DFT results

Compound, Space group, System, Functional, Computed minimum vertical band gap [eV], measured
tetragonal LuScCu2O2Te2, P4mm, -, MS2, 1.351, -
zinc-blende carborundum, -, (110) plane strained biaxially by +1%, HSEsol, 5.533, "unstrained SiC (3C, F-43m): smallest direct gap 6.0 eV (298 K)"